tetragonal WOCl$_4$ (I4, #79) / r2SCAN+U+rVV10 / calculated minimum direct band gap 2.36 eV
NiAs-type MgTe (P63/mmc) / diffusion Monte Carlo on cohesion (with LDA's fixed nodes) / E$_{coh}$ (DMC) 3.01 eV/atom [experiment: MgTe (phase not stated): cohesive energy = 2.86 eV per atom (heats of formation)]